Computed values

the gas-phase reaction [ZnH(SMe)]2 → 2 ZnH(SMe) / r2SCAN-D4//PBE0-D3(BJ) (remark: not checked against measurements) / dissociation enthalpy (T = 298 K): 120.3 kJ/mol
gas-phase ion-pair formation e⁻ + i-C3F7OCH3 → CH3OCFCF3⁺ + CF3⁻ + e⁻, parent molecule: heptafluoroisopropyl methyl ether / ωB97M-V//ωB97X-D3(BJ) (remark: not checked against measurements) / thermochemical reaction threshold ΔE(0 K): 9.39 eV